single gas-phase pair of neutral Ni and Mo atoms, state: lowest found, energy reference: free atoms
functional: scalar-relativistic r2SCAN
remark: not checked against measurements
interaction energy at a separation of 2 Å: -1.033 eV
interaction energy at a separation of 2.2 Å: -1.380 eV

amorphous InGaZnO4 (cooled at 3 K/ps), O atom (bonded to 1 In, 1 Ga and 2 Zn; to 1 In, 1 Ga and 1 Zn without the defect; 2.81 Å from the defect) at interstitial H (charge -1; as a hydroxyl; nearest metals Ga at 2.4 Å, Zn at 2.6 Å, Ga at 2.6 Å, In at 2.7 Å and In at 2.9 Å)
functional: r2SCAN meta-GGA
remark: not checked against measurements; a learned potential made the glass; metals trap two of the electrons, and in HSE06 such forms are almost never as stable as charge +1; includes a lasting rearrangement of the glass; without the cell's charged background, about 0.2 eV higher per unit of positive charge; with the core hole its sign may differ
initial-state contribution to the O 1s binding energy shift from the average over O atoms in the defect-free film: -0.16 eV
O 1s BE shift (initial state only, same atom, defective minus pristine): 0.20 eV

bare monoclinic ZrO2(-111), C atom (bonded to H and 2 C; one of 3 alike) of intact adsorbed pyridine, coverage 0.75 per nm²
functional: HSE06 ΔSCF on r2SCAN+rVV10 geometries
remark: its lab check passed, but had no case like this
C 1s XPS binding energy referred to the vacuum level of the surface before adsorption and calibrated to a single measured peak: 290.89 eV

the gas-phase dissociative ionization e⁻ + Sn(GeH3)Cl3 → Sn(GeH3)Cl2⁺ + Cl + 2 e⁻
functional: r2SCAN-D4//ωB97X-D3(BJ)
remark: not checked against measurements
minimum energy thermochemically required for the reaction at 0 K: 11.23 eV